First-principles data

CdZn2Se3 [Cmc21], bands: hse06, direction: fastest, kelvin: 300, field: 100, length: 50; ensemble Monte Carlo (on r2SCAN's valleys corrected by HSE06); mean electron velocity over the first 50 nm of travel (E = 100 kV/cm): 3.62 10⁷ cm/s; longitudinal electron mobility (∥ E, Monte Carlo): 890 cm² V⁻¹ s⁻¹
WZ indium monophosphide; ensemble Monte Carlo (on r2SCAN's valleys corrected by HSE06); mean electron velocity over the first 50 nm of travel (E = 100 kV/cm): 5.05 10⁷ cm/s; electron drift velocity at 100 kV/cm: 0.74 10⁷ cm/s